Computed values

Al2Ga2SbBi3 [Pm]
functional: DFT (PBEsol)
formation energy: 0.1 eV atom⁻¹

Pt2GeSi [P21/m]
functional: DFT (PBEsol)
formation energy: -0.6 eV atom⁻¹